- V5Cu [Cmmm]: r2SCAN minimum optical phonon frequency ω_min at the Γ point (imaginary modes negative) 153.7 cm⁻¹
- Cd3Zn2Se3STe [Cm], under uniaxial strain of +2% in the [010] direction, other dimensions fixed: HSE06 minimum optical phonon frequency ω_min at the Γ point (imaginary modes negative) 37.25 cm⁻¹
- AgCuSn [I4/mmm]: PET-OMAD-S (machine-learned potential) minimum optical phonon frequency ω_min at the Γ point (imaginary modes negative) 59.69 cm⁻¹
- gold(III) phosphate [I-4]: PBEsol minimum optical phonon frequency ω_min at the Γ point (imaginary modes negative) 179.6 cm⁻¹, relative permittivity ε_r (electronic contribution, averaged over directions) 5.099, c-axis lattice thermal conductivity at room temperature 6.746 W/mK, long-wavelength index of refraction (isotropic average) 2.258